Computed values

N_O defect in a-In-Ga-Zn-O with a cation ratio of In:Ga:Zn = 4:2:3, Fermi level at the conduction band minimum, against ½N2 and ½O2 by HISS (remark: a learned potential made the glass; not checked against measurements, and a related check on crystals missed) => root-mean-square deviation of the formation energy from its site average, charge +1 0.33 eV, root-mean-square deviation of the formation energy from its site average, charge -1 0.37 eV
am-In$_2$O$_3$, In atom (bonded to 5 O at 2.02 to 2.29 Å), defect-free, quenched sample 3 by DFT (r2SCAN) (remark: such values missed their lab check, which had only other elements; a learned potential made the glass) => C_Q(¹¹⁵In) 307 MHz, quadrupole asymmetry parameter η 0.80
reaction Ir(EtCp)(chd)* → Ir(EtCp)* + chd* on Ir(211) precovered with 1.6 (EtCp) per nm², 1.82 nm² cell, chd: 1,3-cyclohexadiene by harmonic transition-state theory on rev-vdW-DF2 (remark: this method missed its lab check on clean surfaces' barriers; may be too fast, as any rise to the separated fragments isn't counted) => log10 of the forward rate constant in s⁻¹ at 200 °C 6.0, log10 of the forward rate constant in s⁻¹ at 300 °C 7.3, log10 of the forward rate constant in s⁻¹ at 400 °C 8.2, log10 of the reactive uptake coefficient at 300 °C, excluding site blocking by the layer 0.0
gas-phase reaction Mg(NEt2)2 → MgH(NEt2) + EtN=CHMe by ωB97M-V//PBE0-D3(BJ) (remark: not checked against measurements; the saddle lies below the separated products) => one-step enthalpic barrier at 298 K 125.3 kJ mol⁻¹, one-step Gibbs energy of the transition state relative to the reactants at 298 K and 1 bar 126 kJ mol⁻¹, one-step Gibbs energy of the transition state relative to the reactants at 500 K and 1 bar 125 kJ mol⁻¹, one-step Gibbs energy of the transition state relative to the reactants at 700 K and 1 bar 124 kJ mol⁻¹
MoO$_2$Br* dissociation to MoO$_2$* + Br* at the (110) surface of molybdenum by r²SCAN+rVV10//rev-vdW-DF2 (remark: this method puts whole depositions too far uphill) => energy change of the surface reaction, each species adsorbed on its own -0.54 eV
SiO$_2$(101) (α-cristobalite, single SiOH: 4.9 nm⁻²), C atom (in C6H17N2OZr; bonded to 3 H and N; C-N 1.44 Å) of the adsorbed product of the step O-Zr(NEtMe)3* + H2O → O-Zr(NEtMe)2(OH)* + HNEtMe (earlier: Zr(NEtMe)4 binds at O-H and loses NEtMe as HNEtMe), coverage 0.61 per nm² by HSE06 ΔSCF on r²SCAN+rVV10 geometries (remark: its lab check passed, but had no case like this; the product may have lower forms) => C 1s XPS binding energy referred to the vacuum level of the surface before adsorption and calibrated to a single measured peak 290.70 eV
diamond cubic elemental silicon (No. 227), zinc substitutional, charge -1, spin 1/2, about Cs symmetry, nucleus: Si with 4 Si at 2.36 Å, 5.94 Å from the atom with the most spin, mean of 2 alike by DD-PBE0 on HSE06 geometries => Voronoi atomic spin population ρ 0.030 electrons
180° domain wall on the (010) plane of Pca2_1 ZrO$_2$, with the tetragonal pattern reversed and the polar layers shifted by half a cell, at -1% biaxial strain across the polar axis by r²SCAN+rVV10 (remark: not checked against measurements) => computed E$_{gap}$ (of a single domain, on the supercell's k-mesh) 4.40 eV, computed E$_{gap}$ (with the walls, on the supercell's k-mesh) 3.88 eV, VBM shift relative to a single domain 0.41 eV, conduction band edge relative to a single domain's -0.11 eV
single Ru-for-Cu substitution 1.0 Å under the terminating Al plane of θ-CuAl$_2$(001) by r²SCAN+rVV10 on rescaled rev-vdW-DF2 geometries (remark: the same calculation in rev-vdW-DF2 missed its lab check on pure metals) => substitutional formation energy E$_{form}$ (Ru supplied by solid ruthenium, Cu removed to solid copper) -1.22 eV, E$_{seg}$ (vs. equivalent site 3.5 Å deep, negative when this site is preferred) -0.25 eV
a shorted capacitor of tetragonal (P4mm) PbTiO3 (001) between SrO-ended SrRuO3(001) electrodes, 17 cation planes thick, ending in TiO2, cubic perovskite SrRuO3 strained to fit the film, abrupt single-domain model, with Hf in place of all the outermost cations at its top interface, polarized toward the top interface, planes counted from the interface that the polarization points away from by r²SCAN+rVV10 (remark: not checked against measurements) => polar cation–anion offset (out of plane, cation plane no. 1) 0.23 Å, polar cation–anion offset (out of plane, cation plane no. 2) 0.26 Å, polar cation–anion offset (out of plane, cation plane no. 3) 0.22 Å, polar cation–anion offset (out of plane, cation plane no. 4) 0.26 Å, polar cation–anion offset (out of plane, cation plane no. 5) 0.22 Å, polar cation–anion offset (out of plane, cation plane no. 6) 0.26 Å
a-In-Ga-O (cation ratio In:Ga = 3:1), Ga atom (bonded to 5 O; 3.79 Å from the defect) at an O vacancy (charge +2; the missing O was bonded to 2 In and 1 Ga; nearest metals In at 2.1 Å, Ga at 2.4 Å, In at 2.8 Å, In at 3.1 Å and In at 3.5 Å) by HSE06 on r²SCAN geometries (remark: such values missed their lab check; a learned potential made the glass; includes a lasting rearrangement of the glass) => ⁷¹Ga quadrupole coupling constant (C_Q) 13.7 MHz
a-InGaZnO$_4$ obtained at a quenching rate of 3 K ps⁻¹, O atom (neighbours Ga at 1.78 Å (which has 4 O), Zn at 2.02 Å (4 O), In at 2.18 Å (5 O); 2.22 Å from the defect) at an O vacancy (charge +2; the missing O was bonded to 2 In and 1 Ga; nearest metals In at 2.5 Å, In at 2.6 Å, Ga at 2.6 Å, Ga at 3.2 Å and Zn at 3.2 Å), 1 eV broadening, energy scale calibrated to ZnO's measured peak by r²SCAN with half a core hole (remark: such values missed their lab check; a learned potential made the glass) => O K-edge absorption threshold (taken at a cross-section of 0.25 Mb) 531.43 eV, O K-edge absorption centroid position in the 528–548 eV window 538.76 eV, oxygen K-edge absorption peak energy (1st of 3 peaks) 534.3 eV, photon energy of O K-edge absorption peak 2 of 3 538.2 eV, energy of the 3rd of 3 absorption maxima at the oxygen K edge 543.4 eV
dissociative electron attachment to gas-phase ZrHF$_3$ yielding ZrF$_3$⁻ + H by r²SCAN-D4//ωB97X-D3(BJ) (remark: not checked against measurements) => 0 K thermochemical threshold energy 2.22 eV
Rh (Fm-3m), free-standing 0.88 nm thick (111) film, 4 atomic layers by DFT (r2SCAN) => relaxed interlayer distance between layers 1 and 2 from the top 2.163 Å, relaxed interlayer distance between layers 2 and 3 from the top 2.159 Å, relaxed interlayer distance between layers 3 and 4 from the top 2.163 Å
atomic N adsorbed on GaN(0001), with NH2 on three in four of the top Ga atoms and NH3 on the rest, coverage 0.95 per nm², reacted: N2H2 (with NH2 from the surface, on Ga) by ωB97M-V//r²SCAN+rVV10 (remark: not checked against measurements; the slab has an unscreened polarization field; other products may be lower) => reaction energy for chemisorption from the gas, with reaction at the surface (negative = exothermic) -2.35 eV
Si$_{40}$C$_{44}$H$_{60}$ model of a-SiC:H at 42 at% H, reaction Si-Si + H2 → Si-H + H-Si of one molecule with one Si-Si bond, at one 2.49 Å bond picked for a low product, with the attacked Si bonded to 3 C and 1 Si, and the leaving Si to 1 H, 2 C and 1 Si at angles of 96°, 107° and 119° to the bond by rev-vdW-DF2 on r²SCAN+rVV10 geometries (remark: the same calculation in r2SCAN+rVV10 missed its lab check on reaction energies; the glass is a bond-switching model) => overall reaction energy from the free gas molecule and guest-free glass to the product (negative if downhill) -0.63 eV